First-principles data

When tetragonal barium ditelluride in I4/mcm, no. 140 is calculated with TASK, the calculated excess of the least direct gap over the band gap in TASK is 0.76 eV.